Compound; Case; Theory; Remark; Result
amorphous Si40C44H60 (SiC:H, [H] = 42 at.%); reaction Si-H + H2S → Si-SH + H2 of one molecule with one Si-H bond, for one typical Si–H bond of length 1.51 Å, with Si bound to 1 H and 3 C and the departing H bound to 1 Si; rev-vdW-DF2 on r²SCAN+rVV10 geometries; "the same calculation in r2SCAN+rVV10 missed its lab check on reaction energies; the glass is a bond-switching model"; final-state energy relative to the free reactant molecule and pristine glass (by-product in the gas phase, negative if exoergic) 0.48 eV
the reaction Ti(CH3CH(CH3)O)* → Ti(CH3CH(CH2)O)* + H* on Si/Ti-terminated Ti5Si3(0001); -; r²SCAN+rVV10//rev-vdW-DF2; "this method puts whole depositions too far uphill; run without spin, with rev-vdW-DF2's change with spin added; the program warned about an electronic state"; ΔEr (each adsorbed species calculated separately) -1.61 eV
amorphous SiO2 bearing 1.4 free OH groups per nm²; ligand transfer O* + PF5 → O-PF4* + F*, which hands F to a top Si atom (originally bonded to 4 O), cell area 1.45 nm²; r²SCAN+rVV10; "not checked against measurements; one patch of a glass that a learned potential made; other bonds change too; the site is in a strained three-membered ring; the surface is metastable, as it has a lower form"; reaction energy relative to the separated reactants -2.18 eV
SiCl3OC(CH3)(CHC(CH3)(O))(ads) → acac(ads) + SiCl3(ads) on NiSi(010) with Ni/Si termination (axes b < a < c); acac: acetylacetonate; optB88-vdW//rev-vdW-DF2; "not checked against measurements; a lower, chelated state may have been missed"; ΔEr (each adsorbed species calculated separately) -0.99 eV
otherwise adsorbate-free AlSb(110) surface; reaction CH3* + H* → CH4(g) (recombinative desorption) at two top atoms that face each other across a trough (Al-CH3 and Sb-H), surface supercell of 1.61 nm²; RPBE//r²SCAN+rVV10; not checked against measurements; "reaction energy with products at infinite separation -0.93 eV; surface reaction energy excluding product desorption -0.80 eV; desorption energy E_des (gaseous product) -0.13 eV"
the reaction Ru(PF3)2* → Ru(PF3)* + PF3* on Ru/Si-terminated CsCl-type RuSi(110) precovered with 14.4 Si per nm²; 0.97 nm² cell; rev-vdW-DF2; "this method puts whole depositions too far uphill; the surface itself rearranges; the layer rearranges into a higher form than its reference, and a lower one may exist; an adsorbed state may be short-lived"; ΔEr (each adsorbed species calculated separately) 0.39 eV
the reaction Al(N(CH3)2)2(acac)* → Al(N(CH3)2)(acac)* + N(CH3)2* on Al-terminated Ni2Al3(10-11); acac: acetylacetonate; optB88-vdW//rev-vdW-DF2; this method puts whole depositions too far uphill; ΔEr (each adsorbed species calculated separately) -0.17 eV
decomposition of adsorbed Ru(cyclo[CH2CHCHCHCHCH])(CO)3 to adsorbed Ru(CO)3 and adsorbed cyclo[CH2CHCHCHCHCH] on the Al/Ru termination of RuAl(110); -; r²SCAN+rVV10//rev-vdW-DF2; "this method puts whole depositions too far uphill; a ligand is bound by another atom than usual; the slab's lower magnetic state isn't used"; ΔEr (each adsorbed species calculated separately) -0.66 eV
a-GeSe; reaction Ge-Ge + H2O → Ge-OH + H-Ge of one molecule with one Ge-Ge bond, for one 2.56 Å bond taken as typical, between an attacked Ge with 1 Se and 2 Ge nearest neighbours and a leaving Ge with 1 Se and 3 Ge at 98°, 128° and 132° to the bond; r²SCAN on r²SCAN+rVV10 geometries; "the same calculation in r2SCAN+rVV10 missed its lab check on reaction energies; a learned potential made the glass; the attacked bond doesn't fully break; includes a lasting rearrangement of the glass"; ΔrE relative to the infinitely separated molecule and glass, negative if exoergic 0.72 eV
cyclo[CCHCHCHCH]* + * → cyclo[CCCHCHCH]* + H* on Al/Cu-terminated CuAl(001) of the η2 phase, Miller indices referred to axes with b < c < a; -; rev-vdW-DF2; not checked against measurements; ΔEr (each adsorbed species calculated separately) 0.37 eV
the reaction NH* → H* + N* on Sc/Si-terminated ScSi(010) (axes c < a < b); -; rev-vdW-DF2; not checked against measurements; ΔEr (each adsorbed species calculated separately) -0.03 eV
dissociation of adsorbed cyclo[CH2CHCHCHCHCH] into adsorbed C6H6 and H on the Ir(100) surface; -; r²SCAN+rVV10//rev-vdW-DF2; not checked against measurements; ΔEr (each adsorbed species calculated separately) -0.79 eV
reaction Al(C2H5)(Cp)* → Al(Cp)* + C2H5* on Al/Cu-terminated θ-CuAl2(101); -; optB88-vdW//rev-vdW-DF2; this method puts whole depositions too far uphill; ΔEr (each adsorbed species calculated separately) -0.07 eV
reaction Co(iPr-dad)2* → Co(iPr-dad)* + iPr-dad* on Co/Si-terminated CoSi2(110); iPr-dad: 1,4-diisopropyl-1,4-diazabutadiene; rev-vdW-DF2; this method puts whole depositions too far uphill; ΔEr (each adsorbed species calculated separately) -4.06 eV
loss of one Br atom from adsorbed MoOBr4 to the surface, forming MoOBr3* and Br*, on Si-terminated Mo5Si3(110); -; optB88-vdW//rev-vdW-DF2; this method puts whole depositions too far uphill; ΔEr (each adsorbed species calculated separately) -1.25 eV
reaction SiH4* + Cl* → SiH3* + HCl* on Si-terminated MnP-type RhSi(011) (axes b < a < c) precovered with 8.8 Cl per nm²; A = 1.58 nm²; optB88-vdW//rev-vdW-DF2; not checked against measurements; ΔEr (each adsorbed species calculated separately) -0.20 eV
bare SrO-terminated tetragonal SrTiO3(001); etch step F2(g) → 2 F (each on 2 Sr) (F2 breaking its F-F bond), cell area 1.21 nm²; rev-vdW-DF2//r²SCAN+rVV10; not checked against measurements; reaction energy relative to the separated reactants -4.28 eV
loss of one H atom from adsorbed CHCHCH to the surface, forming CHCHC* and H*, on Al-terminated NiAl(100); -; optB88-vdW//rev-vdW-DF2; not checked against measurements; ΔEr (each adsorbed species calculated separately) 0.99 eV
elementary reaction MoI4(ads) + SiI3(ads) → MoI3(ads) + SiI4(ads) on Mo/Si-terminated tetr-MoSi2(110); -; optB88-vdW//rev-vdW-DF2; this method puts whole depositions too far uphill; ΔEr (each adsorbed species calculated separately) 1.06 eV
reaction Hf(MeCp)(NH)* → Hf(MeCp)N* + H* on Hf/N-terminated HfN(100); -; optB88-vdW//rev-vdW-DF2; this method puts whole depositions too far uphill; ΔEr (each adsorbed species calculated separately) 0.40 eV
elementary step SiCH3(ads) + H(ads) → CH4(ads) + Si(ads) on W(110); -; optB88-vdW//rev-vdW-DF2; not checked against measurements; ΔEr (each adsorbed species calculated separately) 0.79 eV
hydroxylated MgO(111), with 13.1 bridging OH per nm²; "reaction O-H* + O-Mg(OH)* → (O)2Mg* + H2O (condensation; following O-H* + MgCp2 → O-Mg(C5H5)* + CpH and then O-Mg(C5H5)* + H2O → O-Mg(OH)* + CpH; the grafted Mg is bonded to one O and two OH of the surface), simulation cell of area 0.91 nm²"; HSE06-D3(BJ)//r²SCAN+rVV10; "not checked against measurements; other bonds change too"; reaction energy ΔE with the products at infinite separation 2.38 eV
GaN(0001):F (3 F per 4 top Ga); ligand transfer F* + Hacac → acac* + HF, which hands acac to a top Ga atom (originally bonded to 3 N and 3 F), cell area 1.40 nm²; ωB97M-V//r²SCAN+rVV10; "not checked against measurements; other bonds change too; the polar slab has an unscreened field"; ΔE from the most strongly bound state found to the isolated products 1.39 eV
bond-breaking step that turns adsorbed CH2CCH into adsorbed CHCCH plus hydrogen adatom on N/Ti-terminated TiN(100); -; optB88-vdW//rev-vdW-DF2; not checked against measurements; ΔEr (each adsorbed species calculated separately) 1.24 eV